First-principles data

BEEF-vdW gives LiSe3S5 (P1) an energy of mixing from LiSe8 and LiS8 in the C2/m structure of 12.12 meV/atom.